Computed values

Q: What does WC give for ZnTiIr2 (space group Fm-3m) (remark: doubtful)?
A: The density of states within about 0.2 eV of the Fermi level is 0.103 states/eV per atom.

Q: What does DFT (PBE) give for NiFe (space group P4/nmm) (started as P4/nmm)?
A: The density of states within about 0.2 eV of the Fermi level is 0.888 states/eV per atom, the mean Fermi velocity is 3.093 10⁵ m/s, the spin polarisation near the Fermi level is -43.75 % and the largest spin moment on one atom is 2.528 μB.
In the lab, Fe0.5Ni0.5 (alloy, Fm-3m) shows an ordered moment of 2.6 μB (for Fe, neutron diffraction and magnetometry).